Calculated properties

Formula & Symmetry & Theory & Curie temperature [K] & Mean field temperature [K] & Curie Weiss temperature [K] & Magnon bandwidth [meV] \\
\hline
Hf2PtV & P4/mmm, no. 123 & r2SCAN & 48 & 66 & 66 & 44 \\